PBEsol ΔSCF on r2SCAN+rVV10 geometries run on bare TiN(100), N atom (in C9H24N3Zr; bonded to 2 C and Zr) of the adsorbed product of the step Zr(NEtMe)4 → Zr(NEtMe)3* + NEtMe*, coverage 0.86 per nm² (remark: not checked against measurements; the product may have lower forms; the hole is probably overscreened in this small cell) finished: core-level N 1s binding-energy shift (relative to N bonded to 2 C and Zr in gaseous Zr(NEtMe)4, after adding the adsorbate-free surface's work function) = -1.05 eV
r2SCAN meta-GGA run on amorphous ternary oxide containing indium and zinc in a mole ratio of 5 to 1, O atom (bonded to 4 In; 3.78 Å from the defect) at interstitial H (charge -1; as a hydroxyl; nearest metals Zn at 2.4 Å, In at 2.6 Å, In at 2.6 Å, In at 2.7 Å and In at 2.9 Å) (remark: not checked against measurements; a learned potential made the glass; metals trap two of the electrons, and in HSE06 such forms are almost never as stable as charge +1; includes a lasting rearrangement of the glass; without the cell's charged background, about 0.2 eV higher per unit of positive charge; with the core hole its sign may differ) finished: initial-state O 1s binding-energy shift (relative to its element's mean in the defect-free film) = -0.11 eV, initial-state O 1s binding-energy shift (relative to the same atom without the defect) = 0.06 eV
rev-vdW-DF2 run on H transfer to the surface (SiH₂I₂* → SiHI₂* + H*) on the Si-terminated Mo₃Si(110) slab with a preadsorbed F layer of 14.8 atoms nm⁻², lateral cell area: 1.35 nm² (remark: not checked against measurements; the surface itself rearranges; the layer rearranges into a lower form than its reference; an adsorbed state may be short-lived; it may split as it lands; the layer rearranges into a higher form than its reference, and a lower one may exist; the layer has a lower arrangement that the search missed; may include a further rebuilding of the surface) finished: reaction energy (each species adsorbed separately) = 0.02 eV
harmonic transition-state theory on RPBE//rev-vdW-DF2 run on reaction Ti(CH3)Cl3* + Si* → Ti(CH3)Cl2* + SiCl* on Si/Ti-terminated C54-TiSi2(131) (axes a < b < c) (remark: the barrier may be too low, as DFT didn't follow the whole path) finished: log10 of the forward rate constant in s⁻¹ (200 °C, per site at unit coverages) = 5.0, log10 of the forward rate constant in s⁻¹ (300 °C, per site at unit coverages) = 6.5, log10 of the forward rate constant in s⁻¹ (400 °C, per site at unit coverages) = 7.6, log10 of the backward rate constant in s⁻¹ (300 °C, per site at unit coverages) = 2.6
DD-RSH-CAM run on ZrSiO4 [I41/amd], Ce on Si's site (remark: the carriers may be the host's own; a charge may not be stable; a further charge may be stable; not checked against measurements) finished: highest stable charge = 2 e
r2SCAN meta-GGA run on indium(III) phosphide [No. 216], Se substituting for P at the P core of a 30° Shockley partial, Burgers vector 1/6⟨112⟩, line along ⟨110⟩, glide plane (111), core structure: glide set, with its core atoms paired along the line, one defect per 16.7 Å of line finished: distance from Se to its nearest atom (at the core, charge +1) = 2.73 Å, Löwdin charge of Se (at the core, charge +1) = -0.21 e, distance of its best site from the core's centre (charge +1) = 3.7 Å, excess Voronoi volume of its best site in the clean core (charge +1) = 3.3 %
r2SCAN on HSE06 geometries run on rocksalt magnesia, vacancy–F complex (Vac_Mg–F_O), charge +2, spin 3/2, about C2v symmetry, nucleus: O with 6 Mg at 2.04 to 2.14 Å, 2.95 Å from the atom with the most spin, mean of 2 alike (remark: HSE06, which gave the structure, may spread the hole too far; in a test radical the isotropic part was over 25% off the all-electron value) finished: isotropic ¹⁷O hyperfine coupling a = -1.36 MHz, axial ¹⁷O hyperfine coupling b (A∥ = a + 2b) = -2.25 MHz
HISS run on c-elemental silicon, N–C complex (N_Si–C_Si), spin state with total moment 1 μB for defect charge 0 and 0 μB for defect charge -1 (remark: such values missed their lab check) finished: vertical emission energy if radiative (electron capture at charge 0) = 0.43 eV, vertical photoionization energy (electron release from charge -1) = 0.75 eV, vertical emission energy if radiative (hole capture at charge -1) = 0.67 eV, vertical photoionization energy (hole release from charge 0) = 1.00 eV
r2SCAN meta-GGA run on wurtzite GaN [P63mc], Mn on Ga's site next to P on N's site, in its lowest form at each charge (remark: not checked against measurements) finished: lowest principal value of the elastic dipole (positive if it expands the crystal) (charge +1, Fermi level at the valence band top) = 9.4 eV, middle principal value of the elastic dipole (positive if it expands the crystal) (charge +1, Fermi level at the valence band top) = 15.3 eV, highest principal value of the elastic dipole (positive if it expands the crystal) (charge +1, Fermi level at the valence band top) = 22.0 eV
r2SCAN meta-GGA run on amorphous ternary oxide containing gallium and zinc in a mole ratio of 1 to 2, Ga atom (neighbours O at 1.83, 1.89, 1.91, 1.92 and 2.11 Å; nearest metal Ga at 2.71 Å; 4.63 Å from the defect) at an O vacancy (charge +1; the missing O was bonded to 2 Ga and 1 Zn; nearest metals Zn at 1.4 Å, Ga at 2.1 Å, Ga at 2.5 Å, Ga at 2.7 Å and Ga at 3.3 Å) (remark: a learned potential made the glass; this form is never the stable one in HSE06) finished: net s spin on the atom (in its PAW sphere) = 0.002 electrons, net p spin on the atom (in its PAW sphere) = 0.000 electrons, net d spin on the atom (in its PAW sphere) = 0.001 electrons
r2SCAN meta-GGA run on HfSiO4 [I41/amd], B on Si's site next to interstitial H, charge 0, atom: O with 1 H at 0.97 Å, 2 Hf at 2.10 to 2.21 Å and 1 B at 2.26 Å, 1.0 Å from the defect finished: Bader charge of O (ground state) = -1.32 e, change in the Bader charge of O (from the perfect crystal) = 0.16 e
HSE06 (partly with r2SCAN force constants) + T-matrix run on 3C-SiC [F-43m], W on Si's site, charge +1, 1 unpaired electron (remark: not checked against measurements; the defect's scattering is probably a little low; a charged defect's resonance can depend on the cell's size; leaves out scattering by the defect's spin or reorientation; from a small supercell, whose images affect the defect strongly; the force constants are rough) finished: lowest resonant phonon-scattering frequency (sharp or broad, from the scattering phase shifts) = 3.4 THz
binary-encounter-Bethe (BEB) theory on G0W0 levels//ωB97X-D3(BJ) run on gaseous TiS, name: titanium monosulfide (remark: not checked against measurements) finished: peak total electron-impact ionization cross section = 9.92 Å², electron energy at the peak of the ionization cross section = 56 eV
DFT (PBEsol) run on polar Pca2₁ Hf₀.₅Zr₀.₅O₂ containing Sr on 3.12% of cation sites together with compensating O-site vacancies on 1.56% of O sites, epitaxial constraint: polar phase (111), biaxial strain -3%, orientation of lowest energy for this phase, 1 SQS, Zr₁₆Hf₁₅SrO₆₃ (remark: not checked against measurements) finished: shortest edge of the pseudocubic cell = 5.004 Å, middle edge of the pseudocubic cell = 5.023 Å, longest edge of the pseudocubic cell = 5.186 Å
HSE06 (relaxed in HSE06) run on vacant O site in amorphous Ga–Zn oxide (Ga:Zn = 1:5), site average (remark: a learned potential made the glass; not checked against measurements; the RPA puts such levels lower in energy) finished: transition level below conduction band (+2/0) = 0.32 eV, transition level below conduction band (+2/0, after any downhill hop at each charge) = 0.16 eV
r2SCAN meta-GGA run on amorphous In-Ga-Zn oxide (In:Ga:Zn = 2:1:1), O atom (bonded to 1 Ga and 3 Zn; 3.23 Å from the defect) at interstitial H (charge +1; as a hydroxyl; nearest metals Ga at 2.4 Å, Ga at 2.6 Å, Ga at 2.8 Å, In at 3.1 Å and Zn at 3.1 Å) (remark: such values missed their lab check; a learned potential made the glass) finished: quadrupole coupling C_Q of ¹⁷O = 2.56 MHz, field-gradient asymmetry η = 0.50
r2SCAN meta-GGA run on a-InGaZnO (In:Ga:Zn = 1:3:6), Zn atom (bonded to 4 O; 3.78 Å from the defect) at an O vacancy holding one H (charge -1; as H on metal; the missing O was bonded to 1 In, 1 Ga and 2 Zn; nearest metals Zn at 1.9 Å, Zn at 2.0 Å, Ga at 2.0 Å, In at 2.2 Å and Zn at 2.8 Å) (remark: not checked against measurements; a learned potential made the glass; it may ionize in a larger cell; metals trap two of the electrons, and in HSE06 such forms are almost never as stable as charge +1; without the cell's charged background, about 0.2 eV higher per unit of positive charge; with the core hole its sign may differ) finished: initial-state Zn 1s binding-energy shift (relative to its element's mean in the defect-free film) = 0.35 eV, initial-state Zn 1s binding-energy shift (relative to the same atom without the defect) = 0.10 eV
DFT (PBEsol) run on Mo migration in bulk Cu (remark: the same calculation in r2SCAN missed its lab check) finished: activation energy including any defect formation = 2.17 eV
r2SCAN meta-GGA run on a-InGaZnO (In:Ga:Zn = 3:2:1), H atom (neighbours Ga at 1.66 Å (which has 4 O), Zn at 1.83 Å (3 O), In at 2.30 Å (5 O); nearest O at 2.43 and 2.46 Å) at an O vacancy holding one H (charge -1; as H on metal; the missing O was bonded to 2 In, 1 Ga and 1 Zn; nearest metals Zn at 1.8 Å, Ga at 2.0 Å, In at 2.2 Å, In at 2.6 Å and In at 3.3 Å) (remark: such values missed their lab check, which had only other elements; a learned potential made the glass; it may ionize in a larger cell; metals trap two of the electrons, and in HSE06 such forms are almost never as stable as charge +1; includes a lasting rearrangement of the glass) finished: quadrupole coupling C_Q of ²H = 0.066 MHz, field-gradient asymmetry η = 0.45
TASK run on As vacancy near the interface of pseudomorphic In₀.₅Al₀.₅As on In₀.₅Ga₀.₅As(001), d_int = 8.1 Å in In₀.₅Al₀.₅As (interface #2), 1NN shell: 2 Al, 2 In (remark: one site in one model; shallow levels aren't counted) finished: stable charge with the Fermi level at the VBM of In0.5Ga0.5As = 1 e, stable charge with the Fermi level at the CBM of In0.5Ga0.5As = -1 e
rev-vdW-DF2 run on H₂* + Cl* → HCl* + H* on Co/Si-terminated CoSi(100) with a Cl precoverage of 8.5 per nm², lateral cell area: 1.17 nm² (remark: this method missed its lab check on clean surfaces' barriers; the barrier may be too high, as the path starts above the reactants' lowest state; the surface itself rearranges; it binds differently on the clean surface; the clean surface's value is doubtful) finished: energy of the transition state less that on the clean surface, both relative to the gas = 1.63 eV
RPBE run on isolated Ag adatom at the B-type step (triangular microfacet) on Pd(111) (remark: the same calculation in r2SCAN+rVV10 missed its lab check on barriers; the slab's magnetism may be an artefact) finished: hopping barrier on the upper terrace = 0.068 eV, hopping barrier along the step's foot = 0.291 eV, barrier for descending the step by a hop, from its upper edge = 0.394 eV, Ehrlich-Schwoebel barrier by a hop (descent saddle less terrace saddle) = 0.350 eV, barrier for descending the step by exchange, from its upper edge = 0.429 eV, Ehrlich-Schwoebel barrier by exchange (descent saddle less terrace saddle) = 0.384 eV
PBEsol on HSE06 geometries run on monoclinic HfO2 [P21/c], Si on Hf's site next to Si on Hf's site, charge -1, spin 1/2, about C1 symmetry, nucleus: Si with 4 O at 1.66 to 1.72 Å, part of the defect, 3.97 Å from the atom with the most spin (remark: this charge is never the stable one) finished: net spin on the atom (in its Voronoi cell) = 0.003 electrons
PBE0-D3(BJ)//ωB97X-D3(BJ) run on protolytic elimination of HF from W(OH)F₅ + H₂O to form W(OH)₂F₄ in the gas phase (remark: the same calculation in ωB97M-V missed its lab check on activation energies) finished: activation enthalpy at 298 K (from separated reactants, singlet path) = 58.2 kJ/mol
RPBE ΔSCF on r2SCAN+rVV10 geometries run on pristine Ru(0001), C atom (bonded to 2 C and 2 Co) of intact adsorbed dicobalt hexacarbonyl tert-butylacetylene, areal coverage of 0.63 per square nanometer (remark: its lab check passed, but had no case like this; partly dissociated, with a bond stretched by over 18%) finished: core-level C 1s binding energy (from the Fermi level, calibrated to one measured line) = 283.33 eV
r2SCAN meta-GGA run on near-interface Ge dangling bond with three Ge back-bonds at GeO₂/Ge(001), 1.5 Å into the Ge from interface 2, total charge 0, reaction: Ge• + NH3 → Ge-NH2 + H (remark: one path at one site in one model; the bonds that change differ from those named; the released atom ends up bonded, not free; only H's modes are counted, with one too many at the saddle; not checked against measurements) finished: zero-point correction to the forward barrier (with hydrogen) = -0.168 eV, zero-point correction to the forward barrier (with deuterium) = -0.119 eV, zero-point correction to the reverse barrier (with hydrogen) = -0.024 eV, zero-point correction to the reverse barrier (with deuterium) = -0.017 eV, zero-point correction to the reaction energy (with hydrogen) = -0.143 eV, zero-point correction to the reaction energy (with deuterium) = -0.101 eV
r2SCAN+rVV10 run on initially bare VN(100), after replacing 3.0 N per nm² by 3 Cl each, 0.67 nm² cell (remark: a rebuilt layer, which a real surface needn't reach; from a provisional projection; its electronic state is in doubt) finished: mean ICOHP of the intact back bonds to N before the modification (surface V bonded to 1 Cl of the added atoms) = -3.43 eV, mean ICOHP of the intact back bonds to N after the modification (surface V bonded to 1 Cl of the added atoms) = -3.66 eV
r2SCAN meta-GGA run on sphalerite zinc(II) selenide, H–Cl complex (Hᵢ–Cl_Se), charge 0, C2v symmetry, local vibrational mode: the 4th highest of 4 (remark: may lie within the host's longitudinal optical band) finished: harmonic wavenumber = 253 cm-1
PBEsol on HSE06 geometries run on anatase (titania), N–N complex (N_O–N_O), charge -1, spin 1/2, about C1 symmetry, nucleus: Ti with 2 N at 1.87 to 1.96 Å and 4 O at 1.96 to 2.04 Å, 1.96 Å from the atom with the most spin (remark: this charge is never the stable one) finished: isotropic ⁴⁷Ti hyperfine coupling a = 2.22 MHz, axial ⁴⁷Ti hyperfine coupling b (A∥ = a + 2b) = -0.17 MHz, quadrupole coupling eQVzz/h of ⁴⁷Ti = 25.0 MHz, net spin on the atom (in its Voronoi cell) = -0.036 electrons
CCSD(T)//ωB97X-D3(BJ) run on protolytic elimination of CH₄ from Ga(CH₃)₂(NH₂) + NH₃ to form Ga(CH₃)(NH₂)₂ in the gas phase finished: reaction enthalpy at 298 K = -51.4 kJ/mol
RPBE//r2SCAN+rVV10 run on initially bare Ag(111), after adsorbing 3.5 N per nm², reaction NH3(g) → N(surface) + 3/2 H2(g), 0.86 nm² cell (remark: r2SCAN+rVV10 missed its lab check; a rebuilt layer, which a real surface needn't reach) finished: mean reaction energy (from zero up to this coverage) = 4.03 eV
RPBE on r2SCAN geometries run on an extra Pt atom in amorphous Ta40W35Si25, relaxed from the largest voids, mean over sites (remark: the same calculation in r2SCAN missed its lab check; a learned potential made the glass; the glass settled further at some sites; single hops understate the barrier to diffusion) finished: barrier of the easiest single hop = 1.27 eV, solution energy at the easiest hop's saddle (against bulk Pt) = 0.97 eV